We ran r2SCAN on the Cu_Pd + Pd_Cu antisite pair in Y₂Pd₂Cu₁₅ in #166 (charge: 0) and found that its ΔE for site exchange of a nearby atom pair is -0.03 eV. We ran r2SCAN+rVV10 on C₁₆H₂₀Mo₆N₆NiO₂₂ in #2 and found that its net magnetic moment of the monolayer is 2 μB per formula unit, its monolayer thickness excluding van der Waals radii is 11.65 angstrom, its d_interlayer (bulk) is 9.41 angstrom and its minimum interlayer atom–atom distance is 1.95 angstrom. We ran HSE06 on the (100) surface of NaAu(CN3S2)2·3H2O in P-1 (ending in HO (out of NSHO2) over 2 H (out of N2H2), 2 N (out of N2H2), NSO (out of NSHO2) and N, from the bulk band edges) and found that its ionization potential (IP) is 6.07 eV. We ran r2SCAN with HSE06 band edges on Mg_Al in rhombohedral LaAlO₃ (in the growth that favours it most) (remark: further charges may be stable) and found that its formation energy (E_F = E_g/2) is -0.50 eV. We ran r2SCAN with HSE06 band edges on interstitial H in Sb2(SO4)3 in P21/c (in the growth that favours it most) (remark: further charges may be stable) and found that its E_f(q = +1, E_F = E_VBM) is -2.02 eV and its E_f(q = -1, E_F = E_VBM) is 4.99 eV. When the (103) surface plane of stannite-type Cu₂MnSnSe₄ (Se-terminated, with Mn beneath) is calculated with r2SCAN, the E_vac − E_F is 5.69 eV. When the (010) surface of Sr3CuRhO6 in C2/c (ending in Sr2O2 over Sr) is calculated with r2SCAN, the shift of the outer Sr atoms toward the vacuum, relative to the slab midplane is -0.15 angstrom and the shift of the outer O atoms toward the vacuum, relative to the slab midplane is 0.00 angstrom. When YAl₃N₄ in #8 is calculated with r2SCAN, the E_hull is 276 meV atom⁻¹, the crystal binding energy relative to isolated atoms is 5.69 eV per atom and the ρ_calc is 3.84 g/cm³.